Simulation summary

When Li substituting for Pd in Pd2B (Pnnm) (1 in 16) is calculated with r²SCAN+SOC (remark: doubtful: it includes the strain energy of another functional's geometry), the substitution energy is 0.43 eV.